Computed values

r2SCAN+D3(BJ) run on VSeSN3Cl2 (P-1) finished: average bond length from Se to its 2 closest atoms = 1.773 Å